DFT results

Q: What does rev-vdW-DF2 give for the band of the antisymmetric N-H stretch of NH2 bonded to Si (one mode per cell) at the reacting site before the step N-HfCl3* + NH3 → N-HfCl2(NH2)* + HCl (earlier: HfCl4 binds at N-H and loses Cl as HCl) on β-Si<sub>3</sub>N<sub>4</sub>(0001) with NH<sub>2</sub> and NH coverages of 6.0 and 6.0 nm⁻² (cell area 1.5 nm²) (remark: such values missed their lab check in r2SCAN+rVV10)?
A: The harmonic frequency is 3526 cm-1.